DFT results

monoclinic SrWBS5 (No. 14); r²SCAN; magnetic moment per atom: 0.00 μ_B/atom